DFT results

[hybrid DFT (HSE06)] NiCuTe [F-43m]: mean density of states in a window of roughly ±0.2 eV centred on EF = 0.383 states/eV per atom, avg. Fermi velocity vF = 8.146 10⁵ m/s